Q: What does RPBE ΔSCF on r²SCAN+rVV10 geometries give for a surface Ru atom (bonded to H and 9 Ru; level with the adsorbate-free surface's top heavy atom; one of 2 alike) beside the adsorbed product of the step NMe2* → MeN=CH2* + H* (earlier: NMe2 is adsorbed alone) on Ru(0001) (clean surface) (adsorbed at a surface density of 0.99 × 10¹⁴ per cm²) (remark: its lab check passed, but had no case like this; the product may have lower forms)?
A: The core-level Ru 3d5/2 binding energy (from the Fermi level, calibrated to one measured line) is 279.69 eV and the core-level Ru 3d5/2 binding-energy shift (relative to the substrate's own line) is -0.31 eV.